Relaxed structures from a DFT study of a neutral Y atom on Al's site in H-covered AlN(000-1); H on three top atoms in four

They can include metastable forms, forms that only their symmetry keeps from distorting, and reference structures, such as a clean host or a free molecule. Many lattices were held, and may come from another functional. Learned potentials proposed many of the starting structures, and made any amorphous part.

A slab (59 Al, 27 H, 63 N and 1 Y atoms), relaxed in r2SCAN+rVV10 with the first 45 atoms held:
150
Lattice="10.7519 0 0 -5.3759 9.3114 0 0 0 27.5" pbc="T T F"
H 3.158 0.852 6
H 8.435 2.309 6
H -0.841 3.047 6
H -2.218 3.955 6
H 3.059 5.413 6
H 4.535 6.151 6
H 3.158 7.059 6
H -2.317 8.517 6
H -0.841 9.255 6
N 3.584 0 6.337
N -1.792 3.104 6.337
N 3.584 6.208 6.337
H 8.96 0 6.707
H 0.896 1.552 6.707
H 6.272 1.552 6.707
H 3.584 3.104 6.707
H 0.896 4.656 6.707
H 6.272 4.656 6.707
H -1.792 6.208 6.707
H -4.48 7.76 6.707
H 0.896 7.76 6.707
Al 3.584 0 8.287
Al 8.96 0 8.287
Al 0.896 1.552 8.287
Al 6.272 1.552 8.287
Al -1.792 3.104 8.287
Al 3.584 3.104 8.287
Al 0.896 4.656 8.287
Al 6.272 4.656 8.287
Al -1.792 6.208 8.287
Al 3.584 6.208 8.287
Al -4.48 7.76 8.287
Al 0.896 7.76 8.287
N 1.792 0 8.875
N 7.168 0 8.875
N -0.896 1.552 8.875
N 4.48 1.552 8.875
N 1.792 3.104 8.875
N 7.168 3.104 8.875
N -0.896 4.656 8.875
N 4.48 4.656 8.875
N -3.584 6.208 8.875
N 1.792 6.208 8.875
N -0.896 7.76 8.875
N 4.48 7.76 8.875
Al 1.793 0.001 10.762
Al 7.167 0 10.752
Al -0.895 1.554 10.762
Al 4.479 1.55 10.76
Al 1.791 3.103 10.754
Al 7.17 3.104 10.76
Al -0.896 4.653 10.76
Al 4.479 4.658 10.761
Al -3.584 6.207 10.752
Al 1.795 6.207 10.76
Al -0.896 7.761 10.761
Al 4.48 7.758 10.759
N 3.584 0.001 11.375
N 8.962 0 11.368
N 0.896 1.551 11.382
N 6.271 1.554 11.375
N -1.792 3.104 11.377
N 3.585 3.103 11.369
N 0.896 4.657 11.373
N 6.272 4.653 11.373
N -1.789 6.205 11.369
N 3.584 6.209 11.378
N -4.48 7.761 11.371
N 0.897 7.757 11.373
Al 8.96 0.001 13.245
Al 3.583 3.104 13.245
Al -1.789 6.203 13.246
Al 3.58 -0.001 13.254
Al 0.898 1.549 13.27
Al 6.271 1.556 13.255
Al 8.957 3.101 13.257
Al 0.899 4.658 13.253
Al 6.274 4.652 13.254
Al 3.582 6.211 13.259
Al -4.477 7.763 13.251
Al 0.899 7.755 13.254
N 7.17 0.001 13.86
N 9.849 1.549 13.869
N 4.475 1.554 13.869
N 1.798 3.109 13.868
N 7.169 3.103 13.882
N -0.893 4.652 13.873
N 4.478 4.654 13.861
N -3.58 6.208 13.857
N 1.793 6.206 13.882
N -0.898 7.757 13.857
N 4.481 7.766 13.87
N -3.58 9.305 13.88
Al 7.154 0.004 15.733
Al 4.475 1.544 15.748
Al -0.89 1.556 15.747
Al 1.786 3.101 15.747
Al 4.484 4.67 15.734
Al 7.164 6.209 15.729
Al -0.895 7.763 15.73
Al 4.49 7.761 15.749
Al 1.791 0.002 15.776
Al 7.165 3.101 15.774
Al -0.884 4.636 15.752
Al 1.797 6.209 15.774
N 0.893 1.558 16.34
N 6.267 4.673 16.343
N 0.885 7.773 16.342
N 8.951 0.003 16.39
N 6.257 1.539 16.361
N -1.782 3.096 16.39
N 3.586 3.113 16.39
N 0.898 4.643 16.39
N -1.787 6.199 16.36
N 3.603 6.215 16.361
N 6.273 7.745 16.375
N -1.779 9.303 16.374
Al 6.304 4.616 18.227
Al -1.777 6.183 18.216
Al 0.917 7.712 18.226
Al 6.267 1.615 18.251
Al 8.807 3.111 18.281
Al 3.646 3.179 18.251
Al 0.967 4.792 18.281
Al 3.533 6.244 18.251
Al -4.416 7.753 18.266
Al -1.817 9.254 18.266
Al 3.489 9.296 18.252
Y 0.887 1.569 18.615
N 4.443 1.555 18.813
N 7.087 3.119 18.808
N -0.875 4.62 18.817
N 4.532 4.736 18.818
N -3.555 6.156 18.811
N 1.821 6.286 18.808
N -0.864 7.709 18.811
N 4.497 7.794 18.813
N 1.698 9.307 18.817
N -3.46 9.098 18.967
N 9.481 1.537 19.072
N 1.994 3.422 19.072
H 4.434 1.559 19.838
H -0.886 4.64 19.842
H 4.548 4.719 19.84
H -3.544 6.166 19.834
H -0.878 7.705 19.833
H 4.497 7.803 19.837
H 1.704 9.284 19.84
H 9.04 1.564 19.991
H 2.192 3.818 19.991

A slab (59 Al, 27 H, 63 N and 1 Y atoms), relaxed in r2SCAN+rVV10 with the first 45 atoms held:
150
Lattice="10.7519 0 0 -5.3759 9.3114 0 0 0 27.5" pbc="T T F"
H 3.158 0.852 6
H 8.435 2.309 6
H -0.841 3.047 6
H -2.218 3.955 6
H 3.059 5.413 6
H 4.535 6.151 6
H 3.158 7.059 6
H -2.317 8.517 6
H -0.841 9.255 6
N 3.584 0 6.337
N -1.792 3.104 6.337
N 3.584 6.208 6.337
H 8.96 0 6.707
H 0.896 1.552 6.707
H 6.272 1.552 6.707
H 3.584 3.104 6.707
H 0.896 4.656 6.707
H 6.272 4.656 6.707
H -1.792 6.208 6.707
H -4.48 7.76 6.707
H 0.896 7.76 6.707
Al 3.584 0 8.287
Al 8.96 0 8.287
Al 0.896 1.552 8.287
Al 6.272 1.552 8.287
Al -1.792 3.104 8.287
Al 3.584 3.104 8.287
Al 0.896 4.656 8.287
Al 6.272 4.656 8.287
Al -1.792 6.208 8.287
Al 3.584 6.208 8.287
Al -4.48 7.76 8.287
Al 0.896 7.76 8.287
N 1.792 0 8.875
N 7.168 0 8.875
N -0.896 1.552 8.875
N 4.48 1.552 8.875
N 1.792 3.104 8.875
N 7.168 3.104 8.875
N -0.896 4.656 8.875
N 4.48 4.656 8.875
N -3.584 6.208 8.875
N 1.792 6.208 8.875
N -0.896 7.76 8.875
N 4.48 7.76 8.875
Al 1.794 0 10.758
Al 7.167 0 10.752
Al -0.897 1.554 10.761
Al 4.479 1.551 10.762
Al 1.794 3.104 10.754
Al 7.17 3.104 10.758
Al -0.897 4.653 10.761
Al 4.478 4.656 10.762
Al -3.584 6.208 10.752
Al 1.795 6.207 10.758
Al -0.896 7.762 10.761
Al 4.48 7.758 10.761
N 3.583 0 11.376
N 8.961 0 11.368
N 0.896 1.55 11.372
N 6.273 1.555 11.373
N 3.585 3.104 11.377
N 8.958 3.104 11.378
N 0.896 4.658 11.372
N 6.272 4.653 11.372
N -1.791 6.208 11.369
N 3.583 6.208 11.376
N -4.479 7.763 11.374
N 0.897 7.756 11.374
Al 8.96 0 13.245
Al -1.791 6.208 13.245
Al 3.581 0.001 13.256
Al 0.899 1.55 13.252
Al 6.273 1.556 13.253
Al 3.585 3.103 13.261
Al 8.952 3.104 13.258
Al 0.898 4.658 13.253
Al 6.273 4.653 13.253
Al 3.581 6.207 13.256
Al -4.475 7.767 13.254
Al 0.901 7.752 13.255
N 1.795 0.005 13.892
N 7.169 -0.001 13.859
N 4.483 1.548 13.866
N -0.896 1.551 13.859
N 1.787 3.104 13.864
N 7.163 3.104 13.892
N -0.897 4.656 13.86
N 4.483 4.66 13.865
N -3.583 6.208 13.859
N 1.795 6.203 13.892
N -0.895 7.758 13.86
N 4.481 7.761 13.859
Al 4.486 1.543 15.743
Al -0.894 1.565 15.731
Al 1.781 3.104 15.742
Al -0.893 4.643 15.732
Al 4.487 4.666 15.743
Al 7.156 6.213 15.731
Al -0.885 7.768 15.732
Al 4.491 7.752 15.732
Al 1.78 9.307 15.731
Al 1.798 0.011 15.793
Al 7.156 3.104 15.793
Al 1.799 6.197 15.793
N 8.96 0 16.343
N 3.584 3.104 16.338
N -1.792 6.208 16.343
N 6.264 1.529 16.383
N 0.88 1.571 16.383
N -1.784 3.104 16.361
N 0.88 4.637 16.383
N 6.265 4.68 16.383
N 3.609 6.212 16.383
N 0.893 7.766 16.361
N 6.269 7.754 16.361
N -1.767 9.307 16.383
Al 8.96 0.001 18.191
Al 8.862 3.105 18.247
Al -1.791 6.209 18.191
Al 0.946 7.674 18.247
Al -4.43 7.846 18.247
Al 0.848 1.487 18.28
Al 6.353 1.544 18.28
Al 0.849 4.721 18.28
Al 6.353 4.665 18.28
Al 3.552 6.282 18.28
Al -1.824 9.238 18.28
Y 3.584 3.105 18.558
N 1.812 0.035 18.788
N 9.78 1.544 18.817
N 7.129 3.104 18.787
N -0.971 4.665 18.817
N 1.813 6.174 18.787
N -3.538 6.27 18.818
N -0.865 7.69 18.817
N 4.511 7.83 18.818
N 1.838 9.25 18.818
N 4.655 1.25 19.026
N 1.442 3.104 19.026
N 4.656 4.959 19.026
H 9.762 1.528 19.84
H -0.989 4.681 19.839
H -3.515 6.277 19.84
H -0.87 7.667 19.84
H 4.505 7.853 19.84
H 1.86 9.243 19.84
H 4.776 1.041 20.018
H 1.2 3.104 20.018
H 4.777 5.168 20.018

A slab (59 Al, 27 H, 63 N and 1 Y atoms), relaxed in r2SCAN+rVV10 with the first 45 atoms held:
150
Lattice="10.7519 0 0 -5.3759 9.3114 0 0 0 27.5" pbc="T T F"
H 3.158 0.852 6
H 8.435 2.309 6
H -0.841 3.047 6
H -2.218 3.955 6
H 3.059 5.413 6
H 4.535 6.151 6
H 3.158 7.059 6
H -2.317 8.517 6
H -0.841 9.255 6
N 3.584 0 6.337
N -1.792 3.104 6.337
N 3.584 6.208 6.337
H 8.96 0 6.707
H 0.896 1.552 6.707
H 6.272 1.552 6.707
H 3.584 3.104 6.707
H 0.896 4.656 6.707
H 6.272 4.656 6.707
H -1.792 6.208 6.707
H -4.48 7.76 6.707
H 0.896 7.76 6.707
Al 3.584 0 8.287
Al 8.96 0 8.287
Al 0.896 1.552 8.287
Al 6.272 1.552 8.287
Al -1.792 3.104 8.287
Al 3.584 3.104 8.287
Al 0.896 4.656 8.287
Al 6.272 4.656 8.287
Al -1.792 6.208 8.287
Al 3.584 6.208 8.287
Al -4.48 7.76 8.287
Al 0.896 7.76 8.287
N 1.792 0 8.875
N 7.168 0 8.875
N -0.896 1.552 8.875
N 4.48 1.552 8.875
N 1.792 3.104 8.875
N 7.168 3.104 8.875
N -0.896 4.656 8.875
N 4.48 4.656 8.875
N -3.584 6.208 8.875
N 1.792 6.208 8.875
N -0.896 7.76 8.875
N 4.48 7.76 8.875
Al 7.167 0 10.757
Al 4.487 1.545 10.756
Al 9.847 1.55 10.755
Al 1.792 3.104 10.765
Al 7.171 3.104 10.765
Al -0.904 4.657 10.755
Al 4.487 4.663 10.756
Al -3.585 6.207 10.756
Al 1.795 6.216 10.754
Al -0.897 7.764 10.766
Al 4.479 7.755 10.765
Al -3.581 9.303 10.754
N 0.884 1.529 11.34
N 3.609 3.104 11.338
N 0.884 4.678 11.34
N 3.582 0.003 11.391
N 6.276 1.554 11.385
N -1.79 3.104 11.388
N 6.275 4.654 11.384
N -1.793 6.211 11.377
N 3.582 6.205 11.391
N 0.895 7.76 11.383
N 6.271 7.758 11.382
N 3.584 9.307 11.376
Al 0.885 1.527 13.208
Al 3.609 3.103 13.202
Al 0.885 4.68 13.208
Al 3.578 0.006 13.278
Al 6.281 1.557 13.268
Al -1.791 3.103 13.275
Al 6.28 4.65 13.269
Al -1.793 6.215 13.256
Al 3.578 6.201 13.279
Al 0.895 7.759 13.266
Al 6.271 7.759 13.265
Al 3.583 9.303 13.256
N 1.791 3.103 13.652
N 1.786 0.001 13.906
N 9.857 1.543 13.881
N 4.482 1.561 13.891
N 7.174 3.104 13.908
N 4.482 4.646 13.891
N -0.895 4.664 13.881
N -3.581 6.209 13.874
N 1.786 6.205 13.906
N -0.898 7.764 13.886
N 4.478 7.755 13.886
N 1.795 9.309 13.874
Al 4.564 1.532 15.78
Al 9.814 1.503 15.767
Y 1.802 3.103 15.822
Al 7.19 3.103 15.813
Al -0.938 4.703 15.768
Al 4.564 4.674 15.779
Al -3.587 6.213 15.753
Al 1.769 6.271 15.814
Al 4.48 7.733 15.769
Al -0.896 7.785 15.769
Al -3.607 9.246 15.813
Al 1.789 9.305 15.753
N 3.589 0.024 16.398
N 6.327 1.523 16.396
N -1.747 3.103 16.389
N 6.327 4.684 16.396
N 3.589 6.183 16.398
N -1.824 6.25 16.395
N 6.253 7.701 16.402
N 0.877 7.817 16.403
N 3.552 9.268 16.395
N 0.753 1.338 16.495
N 3.873 3.103 16.517
N 0.752 4.869 16.496
Al 3.527 0 18.303
Al 0.906 1.426 18.349
Al 6.328 1.604 18.289
Al 3.679 3.104 18.337
Al 8.91 3.104 18.289
Al 6.328 4.604 18.289
Al -1.788 6.214 18.254
Al 3.527 6.207 18.303
Al 0.943 7.714 18.297
Al -4.432 7.805 18.296
Al 3.588 9.305 18.253
Al 0.906 4.781 18.35
N 1.806 3.104 18.765
N 7.182 3.104 18.823
N -0.881 7.757 18.849
N 4.496 7.762 18.849
N 7.182 0.003 18.868
N 4.515 1.522 18.913
N 9.842 1.547 18.9
N -0.91 4.66 18.901
N 4.516 4.685 18.913
N -3.57 6.205 18.867
N 1.818 6.241 18.897
N -3.558 9.278 18.897
H 1.805 3.103 19.793
H 4.545 1.468 19.934
H 9.756 1.541 19.92
H -0.996 4.665 19.92
H 4.545 4.739 19.934
H -3.554 6.209 19.89
H -0.895 7.741 19.872
H 4.482 7.777 19.872
H 1.822 9.309 19.891

A slab (59 Al, 27 H, 63 N and 1 Y atoms), relaxed in r2SCAN+rVV10 with the first 45 atoms held:
150
Lattice="10.7519 0 0 -5.3759 9.3114 0 0 0 27.5" pbc="T T F"
H 3.158 0.852 6
H 8.435 2.309 6
H -0.841 3.047 6
H -2.218 3.955 6
H 3.059 5.413 6
H 4.535 6.151 6
H 3.158 7.059 6
H -2.317 8.517 6
H -0.841 9.255 6
N 3.584 0 6.337
N -1.792 3.104 6.337
N 3.584 6.208 6.337
H 8.96 0 6.707
H 0.896 1.552 6.707
H 6.272 1.552 6.707
H 3.584 3.104 6.707
H 0.896 4.656 6.707
H 6.272 4.656 6.707
H -1.792 6.208 6.707
H -4.48 7.76 6.707
H 0.896 7.76 6.707
Al 3.584 0 8.287
Al 8.96 0 8.287
Al 0.896 1.552 8.287
Al 6.272 1.552 8.287
Al -1.792 3.104 8.287
Al 3.584 3.104 8.287
Al 0.896 4.656 8.287
Al 6.272 4.656 8.287
Al -1.792 6.208 8.287
Al 3.584 6.208 8.287
Al -4.48 7.76 8.287
Al 0.896 7.76 8.287
N 1.792 0 8.875
N 7.168 0 8.875
N -0.896 1.552 8.875
N 4.48 1.552 8.875
N 1.792 3.104 8.875
N 7.168 3.104 8.875
N -0.896 4.656 8.875
N 4.48 4.656 8.875
N -3.584 6.208 8.875
N 1.792 6.208 8.875
N -0.896 7.76 8.875
N 4.48 7.76 8.875
Al 1.792 3.11 10.747
Al 7.167 6.201 10.747
Al 1.794 0 10.774
Al 7.17 0 10.755
Al 4.485 1.553 10.756
Al 9.85 1.557 10.756
Al 7.17 3.104 10.763
Al -0.898 4.656 10.764
Al 4.478 4.656 10.764
Al 1.794 6.207 10.763
Al -0.891 7.758 10.756
Al 4.474 7.754 10.756
N 0.886 1.568 11.348
N 6.262 7.743 11.349
N 3.604 0 11.352
N 8.965 0 11.38
N 6.275 1.554 11.38
N -1.794 3.107 11.383
N 3.584 3.101 11.38
N 0.894 4.66 11.379
N 6.27 4.651 11.379
N -1.792 6.21 11.38
N 3.582 6.205 11.383
N 0.899 7.758 11.379
Al 3.598 0 13.223
Al 0.89 1.563 13.22
Al 6.266 7.748 13.22
Al 8.967 0 13.263
Al 6.28 1.553 13.26
Al -1.796 3.11 13.264
Al 3.581 3.097 13.263
Al 6.269 4.649 13.26
Al 0.893 4.662 13.26
Al -1.795 6.214 13.263
Al 3.58 6.201 13.264
Al 0.904 7.758 13.261
N 1.792 0 13.703
N 7.177 0 13.881
N 4.485 1.549 13.885
N -0.895 1.557 13.885
N 1.787 3.106 13.883
N 7.168 3.104 13.885
N 4.476 4.648 13.882
N -0.9 4.663 13.882
N 1.792 6.207 13.885
N 7.163 6.205 13.884
N -0.891 7.762 13.885
N 4.481 7.754 13.885
Al 7.182 0 15.763
Al 4.563 1.554 15.769
Al 9.813 1.622 15.769
Al 7.168 3.104 15.779
Al 1.753 3.177 15.768
Al 4.473 4.644 15.763
Al -0.902 4.667 15.763
Al 7.129 6.134 15.768
Al 1.792 6.208 15.779
Al 4.437 7.689 15.769
Al -0.813 7.757 15.769
Y 1.792 0 15.923
N 8.99 0 16.395
N 6.328 1.552 16.393
N 3.569 3.078 16.395
N -1.82 3.151 16.392
N 6.245 4.607 16.392
N 0.869 4.704 16.392
N -1.807 6.233 16.395
N 3.556 6.16 16.392
N 0.952 7.759 16.393
N 3.893 0 16.505
N 0.742 1.82 16.504
N 6.118 7.492 16.505
Al 3.604 0 18.344
Al 8.965 0 18.26
Al 0.886 1.57 18.343
Al 6.32 1.615 18.286
Al 3.581 3.1 18.26
Al 8.881 3.113 18.285
Al 6.303 4.582 18.285
Al 0.928 4.729 18.285
Al -1.794 6.212 18.26
Al 3.505 6.198 18.285
Al 0.944 7.696 18.286
Al 6.262 7.742 18.343
N 1.792 0 18.612
N 7.167 0 18.846
N -0.895 4.655 18.846
N 4.48 4.657 18.846
N 4.5 1.575 18.908
N 9.826 1.558 18.908
N 1.802 3.133 18.908
N 7.168 3.104 18.865
N 1.792 6.208 18.865
N 7.178 6.178 18.908
N -0.876 7.736 18.908
N 4.45 7.753 18.908
H 7.177 0 19.87
H 9.73 1.556 19.926
H 4.546 1.659 19.926
H 1.851 3.215 19.926
H 4.475 4.648 19.869
H -0.9 4.663 19.869
H 7.227 6.096 19.926
H -0.83 7.652 19.926
H 4.354 7.755 19.926

A slab (59 Al, 27 H, 63 N and 1 Y atoms), relaxed in r2SCAN+rVV10 with the first 45 atoms held:
150
Lattice="10.7519 0 0 -5.3759 9.3114 0 0 0 27.5" pbc="T T F"
H 3.158 0.852 6
H 8.435 2.309 6
H -0.841 3.047 6
H -2.218 3.955 6
H 3.059 5.413 6
H 4.535 6.151 6
H 3.158 7.059 6
H -2.317 8.517 6
H -0.841 9.255 6
N 3.584 0 6.337
N -1.792 3.104 6.337
N 3.584 6.208 6.337
H 8.96 0 6.707
H 0.896 1.552 6.707
H 6.272 1.552 6.707
H 3.584 3.104 6.707
H 0.896 4.656 6.707
H 6.272 4.656 6.707
H -1.792 6.208 6.707
H -4.48 7.76 6.707
H 0.896 7.76 6.707
Al 3.584 0 8.287
Al 8.96 0 8.287
Al 0.896 1.552 8.287
Al 6.272 1.552 8.287
Al -1.792 3.104 8.287
Al 3.584 3.104 8.287
Al 0.896 4.656 8.287
Al 6.272 4.656 8.287
Al -1.792 6.208 8.287
Al 3.584 6.208 8.287
Al -4.48 7.76 8.287
Al 0.896 7.76 8.287
N 1.792 0 8.875
N 7.168 0 8.875
N -0.896 1.552 8.875
N 4.48 1.552 8.875
N 1.792 3.104 8.875
N 7.168 3.104 8.875
N -0.896 4.656 8.875
N 4.48 4.656 8.875
N -3.584 6.208 8.875
N 1.792 6.208 8.875
N -0.896 7.76 8.875
N 4.48 7.76 8.875
Al 9.837 1.553 10.74
Al 1.799 3.118 10.731
Al -3.574 9.296 10.738
Al 7.162 0.001 10.757
Al 4.474 1.55 10.774
Al 7.165 3.102 10.765
Al -0.894 4.649 10.774
Al 4.48 4.662 10.766
Al -3.58 6.204 10.758
Al 1.798 6.21 10.765
Al -0.896 7.756 10.767
Al 4.482 7.761 10.774
N 0.895 1.549 11.207
N 8.955 0 11.393
N 6.268 1.554 11.393
N 3.587 3.109 11.392
N 8.953 3.103 11.401
N 0.9 4.662 11.397
N 6.272 4.653 11.379
N -1.788 6.203 11.388
N 3.585 6.211 11.396
N -4.476 7.757 11.399
N 0.896 7.757 11.38
N -1.792 9.306 11.403
Al 6.256 1.556 13.282
Al 8.88 3.119 13.293
Al 3.637 3.161 13.28
Al 0.922 4.732 13.29
Al 6.274 4.651 13.265
Al -1.782 6.19 13.273
Al 3.589 6.224 13.286
Al 6.3 7.688 13.292
Al 0.899 7.755 13.266
Al -1.744 9.251 13.295
Al 3.508 9.294 13.281
Y 0.902 1.542 13.376
N 4.456 1.553 13.894
N 7.111 3.115 13.92
N -0.885 4.636 13.895
N 4.518 4.699 13.898
N 7.19 6.149 13.895
N 1.811 6.263 13.92
N -0.856 7.711 13.896
N 4.491 7.781 13.895
N 1.736 9.3 13.897
N 9.574 1.548 13.988
N 1.936 3.347 13.987
N -3.44 9.062 14.02
Al 4.487 1.544 15.78
Al 9.78 1.561 15.818
Al 7.154 3.11 15.82
Al 1.821 3.174 15.817
Al -0.892 4.648 15.78
Al 4.495 4.673 15.776
Al 1.792 6.222 15.819
Al 7.159 6.193 15.773
Al 4.483 7.75 15.78
Al -0.879 7.759 15.774
Al 1.769 9.307 15.776
Al -3.544 9.242 15.874
N 0.887 1.567 16.3
N 6.267 1.54 16.41
N -1.795 3.129 16.434
N 3.612 3.108 16.435
N 0.875 4.67 16.435
N 6.263 4.669 16.421
N -1.794 6.21 16.409
N 3.596 6.206 16.409
N 6.249 7.711 16.431
N 0.888 7.773 16.422
N -1.74 9.307 16.431
N 3.565 9.289 16.435
Al 0.924 1.502 18.223
Al 3.533 0.003 18.31
Al 6.306 1.612 18.303
Al 3.596 3.107 18.287
Al 8.882 3.118 18.318
Al 6.303 4.599 18.309
Al 0.922 4.73 18.318
Al -1.795 6.211 18.269
Al 3.513 6.208 18.303
Al 0.928 7.704 18.309
Al -4.458 7.804 18.31
Al 3.574 9.301 18.286
N 1.784 0.012 18.78
N -0.888 1.556 18.834
N 1.783 3.098 18.834
N 7.16 0.004 18.884
N 4.484 1.553 18.89
N 7.16 3.105 18.867
N -0.901 4.662 18.889
N 4.479 4.664 18.884
N -3.584 6.207 18.883
N 1.794 6.215 18.867
N -0.898 7.759 18.884
N 4.476 7.756 18.89
H 7.161 0.008 19.907
H -0.837 1.542 19.857
H 4.496 1.565 19.913
H 1.769 3.047 19.857
H -0.915 4.687 19.912
H 4.475 4.665 19.907
H -3.561 6.194 19.906
H -0.898 7.731 19.907
H 4.459 7.751 19.913

A slab (59 Al, 27 H, 63 N and 1 Y atoms), relaxed in r2SCAN+rVV10 with the first 45 atoms held:
150
Lattice="10.7519 0 0 -5.3759 9.3114 0 0 0 27.5" pbc="T T F"
H 3.158 0.852 6
H 8.435 2.309 6
H -0.841 3.047 6
H -2.218 3.955 6
H 3.059 5.413 6
H 4.535 6.151 6
H 3.158 7.059 6
H -2.317 8.517 6
H -0.841 9.255 6
N 3.584 0 6.337
N -1.792 3.104 6.337
N 3.584 6.208 6.337
H 8.96 0 6.707
H 0.896 1.552 6.707
H 6.272 1.552 6.707
H 3.584 3.104 6.707
H 0.896 4.656 6.707
H 6.272 4.656 6.707
H -1.792 6.208 6.707
H -4.48 7.76 6.707
H 0.896 7.76 6.707
Al 3.584 0 8.287
Al 8.96 0 8.287
Al 0.896 1.552 8.287
Al 6.272 1.552 8.287
Al -1.792 3.104 8.287
Al 3.584 3.104 8.287
Al 0.896 4.656 8.287
Al 6.272 4.656 8.287
Al -1.792 6.208 8.287
Al 3.584 6.208 8.287
Al -4.48 7.76 8.287
Al 0.896 7.76 8.287
N 1.792 0 8.875
N 7.168 0 8.875
N -0.896 1.552 8.875
N 4.48 1.552 8.875
N 1.792 3.104 8.875
N 7.168 3.104 8.875
N -0.896 4.656 8.875
N 4.48 4.656 8.875
N -3.584 6.208 8.875
N 1.792 6.208 8.875
N -0.896 7.76 8.875
N 4.48 7.76 8.875
Al 4.49 1.534 10.739
Al 1.775 3.104 10.731
Al 4.49 4.674 10.739
Al 1.797 0.004 10.773
Al 9.851 1.556 10.767
Al 7.166 3.104 10.773
Al -0.901 4.652 10.767
Al -3.583 6.213 10.758
Al 1.797 6.204 10.773
Al -0.892 7.759 10.767
Al 4.484 7.761 10.767
Al 1.793 9.306 10.758
N 3.587 3.104 11.2
N 8.962 0 11.375
N 6.275 1.548 11.398
N 0.891 1.551 11.398
N 8.955 3.104 11.397
N 0.891 4.657 11.398
N 6.275 4.659 11.398
N -1.79 6.208 11.376
N 3.587 6.212 11.401
N -4.477 7.765 11.393
N 0.899 7.753 11.394
N -1.789 9.307 11.402
Al 8.96 0 13.259
Al 0.823 1.531 13.291
Al 6.328 1.498 13.291
Al 8.938 3.104 13.288
Al 0.823 4.676 13.291
Al 6.328 4.71 13.291
Al -1.791 6.208 13.259
Al 3.605 6.282 13.294
Al 0.909 7.739 13.285
Al -4.467 7.779 13.284
Al -1.772 9.237 13.294
Y 3.585 3.104 13.363
N 1.805 0.02 13.918
N 9.798 1.539 13.899
N 7.146 3.104 13.919
N -0.953 4.669 13.899
N 1.805 6.187 13.918
N -3.543 6.252 13.898
N -0.876 7.702 13.9
N 4.499 7.817 13.899
N 1.833 9.267 13.898
N 4.621 1.31 13.99
N 1.513 3.104 13.988
N 4.622 4.898 13.989
Al 1.793 0.001 15.827
Al 4.528 1.472 15.821
Al 9.848 1.556 15.779
Al 1.7 3.104 15.82
Al 7.168 3.104 15.827
Al -0.904 4.653 15.778
Al 4.527 4.736 15.821
Al -3.581 6.218 15.778
Al 1.793 6.208 15.827
Al -0.887 7.754 15.779
Al 4.489 7.767 15.778
Al 1.795 9.302 15.778
N 3.585 3.104 16.311
N 8.961 0.001 16.421
N 0.869 1.543 16.438
N 6.296 1.533 16.439
N -1.775 3.105 16.411
N 0.869 4.666 16.438
N 6.296 4.676 16.438
N -1.791 6.208 16.421
N 3.591 6.238 16.437
N 6.265 7.747 16.411
N 0.89 7.773 16.411
N -1.785 9.283 16.437
Al 3.585 3.105 18.194
Al 8.961 0.001 18.277
Al 0.923 1.483 18.322
Al 6.321 1.61 18.323
Al 8.896 3.105 18.305
Al 6.321 4.6 18.322
Al 0.923 4.727 18.322
Al -1.791 6.208 18.277
Al 3.512 6.222 18.321
Al 0.93 7.704 18.306
Al -4.446 7.817 18.305
Al -1.864 9.3 18.321
N 4.476 1.561 18.835
N 1.803 3.105 18.836
N 4.476 4.648 18.835
N -0.898 1.555 18.885
N 7.176 3.105 18.875
N -0.899 4.655 18.884
N -3.582 6.213 18.884
N 1.79 6.215 18.874
N -0.892 7.758 18.885
N 4.485 7.763 18.885
N -3.586 9.306 18.875
N 1.794 9.308 18.885
H 9.83 1.548 19.908
H 4.442 1.618 19.858
H 1.868 3.105 19.858
H 4.443 4.592 19.858
H -0.922 4.662 19.908
H -3.564 6.229 19.908
H -0.887 7.734 19.908
H 4.49 7.786 19.908
H 1.811 9.291 19.908
